Calculations on Bi4As2Se3 (space group P-3m1) with PBEsol+D3(BJ) yield a formation energy of -0.2 eV per atom.
Calculations on ordered Al2S2Te0.5Se0.5 (space group Cm) with PET-MAD-S 1.6+D3(BJ) (machine-learned potential) yield a volume of 22 Å3/atom.
With PET-MAD-S 1.6+D3(BJ) (machine-learned potential), we obtain for MgHgZn2S4 (space group R3m) (-1.2% biaxial strain in the (0001) plane) a softest optical mode frequency at q = 0 (negative if unstable) of 26.47 cm^-1.
With PBEsol, we obtain for NiPtCu8 (space group P2/m) an electronic density of states near the Fermi level (within about 0.2 eV) of 0.406 states/eV per atom, a modulus of rigidity (Hill average) of 71.07 GPa, a Young's modulus (Voigt–Reuss–Hill average) of 189.2 GPa, a Poisson's ratio (Hill) of 0.331, an isotropic aggregate V_P of 5.093 km/s and a polycrystalline transverse sound velocity of 2.560 km/s.
With PET-MAD-S 1.6+D3(BJ) (machine-learned potential), we obtain for AgCu2PS4 (space group Pmn2_1) (+2.4% uniaxial strain along [010], other dimensions held) an E_strain of 3.256 meV per atom and a uniaxial stress (tension positive) of 2.351 GPa.
With PBEsol, we obtain for CuBS2 (space group I-42d) (+1% biaxial strain in the (110) plane) a softest optical mode frequency at q = 0 (negative if unstable) of 102.1 cm^-1, an average ε_∞ of 8.654 and a static refractive index n(0) averaged over directions of 2.942.
With r2SCAN+D3(BJ)-ATM, we obtain for Ga3GeCN3 (space group Pm) (at 4.5 GPa) a softest optical mode frequency at q = 0 (negative if unstable) of 142.2 cm^-1, an average ε_∞ of 5.797 and a static refractive index n(0) averaged over directions of 2.408.
Calculations on Sc2Mn3Fe (space group R-3m) with HSE06 yield an electronic density of states near the Fermi level (within about 0.2 eV) of 0.738 states/eV per atom, a spin polarization P close to the Fermi level of -36.46 % and a max. atomic spin moment m_s of 4.106 μB.
Calculations on RbReCl6 (space group R-3) with r2SCAN (remark: without LO-TO splitting) yield a highest Γ-point phonon frequency of 372 cm^-1.
With PBEsol, we obtain for TiIrAg2 (space group P4/mmm) (remark: without LO-TO splitting) a highest Γ-point phonon frequency of 233 cm^-1.
Calculations on Ag2Zn2TeO6 (space group C2/m) with MACE-MPA-0+D3(BJ) (machine-learned potential) yield a formation energy of -1.1 eV per atom.
With TPSS, we obtain for ZrOsIrAl (space group F-43m) (on the lattice of TiOsIrAl) a calculated minimum direct band gap of 0.464 eV.